Calculated properties

Ba2Au4Zn3Ga (P-4m2, tetragonal) by MN12-SX => mean density of states in a window of roughly ±0.2 eV centred on EF 0.384 states/eV per atom
anti-La2O3-type magnesium nitride by mBJ => orientationally averaged effective hole mass (harmonic average) 0.614 m_0
Pd3Al (Fm-3m, cubic) by PET-OMat-S (machine-learned potential) => enthalpy of formation -0.6 eV atom⁻¹
KTlO (C2/m, monoclinic), under uniaxial strain of +0.8% in the [100] direction by HSE06 => calculated lowest direct band-gap energy E_dir 2.567 eV
silver gallium selenide (AgGaSe2) (P4_2/m, tetragonal) by HSE06 => enthalpy of formation -0.5 eV atom⁻¹; vs experimental value: AgGaSe2 (I-42d): formation enthalpy -239.4 kJ/mol (298 K, EMF)
NbIr2Al (Fm-3m, cubic) by PBEsol+DMFT => largest lasting magnetic moment of any d shell in the paramagnetic regime 0.163 μB, maximum instantaneous local moment of a d shell 1.672 μB, quasiparticle mass enhancement 1.044
AgAlSiS4 (I-4, tetragonal) by RPA@r2SCAN => enthalpy of formation -1.0 eV atom⁻¹
CoPt2Pd (P4/mmm) by PBEsol => mass density 16.66 g/cm^3, average nearest-neighbor distance 2.622 angstrom, a-axis lattice constant 2.705 angstrom, c 7.567 angstrom, ⟨d⟩ from the Pd site to its 12 NNs 2.762 angstrom